Computed values

transition-state theory on HSE06-D3(BJ)//r2SCAN+rVV10 with a CCSD(T) cluster correction run on α-cristobalite SiO2(101) with a surface fluorine density of 4.9 nm⁻², etch step (*O)SiF3 + HF(g) + HF(g) → *OH + HF(g) + SiF4(g) (HF breaking the last Si-O back bond, with a second HF as the proton's relay; once the site has reacted with 2 HF), computational cell spanning 1.63 nm² in the surface plane (remark: r2SCAN+rVV10 missed its lab check on barriers; a lower adsorbed state, with the proton already passed, may exist) finished: log₁₀ of the surface reaction rate constant k (s⁻¹) from the adsorbed state at 25 °C = -12.7, log₁₀ of the surface reaction rate constant k (s⁻¹) from the adsorbed state at 250 °C = -2.2, log₁₀ of the surface reaction rate constant k (s⁻¹) from the adsorbed state at 600 °C = 3.3